Simulation summary

transition-state theory on rev-vdW-DF2//r2SCAN+rVV10 (no better than guessing on published processes) predicts that the initial uptake of bis(ethylcyclopentadienyl)ruthenium with no inhibitor on bare tetragonal W2N(001), of the β-Mo2N type versus methylated amorphous SiO2 (a model of SiOCH), with 2.8 Si-CH3 and 1.4 OH per nm² (precursor partial pressure 10 Pa) (remark: this method missed its lab check on sticking probabilities; first steps on ideal surfaces, not a film's selectivity; one patch of a glass that a learned potential made; the slab has a lower form; the slab may have a lower form; this approach missed its lab check on selectivity; uptake on SiOCH may be too high; uptake on W2N(001) may be too high) has a log10 of the uptake rate on W$_2$N(001) over that on SiOCH at 250 °C of 17.8 and a log10 of the uptake rate on W$_2$N(001) over that on SiOCH at 350 °C of 15.0.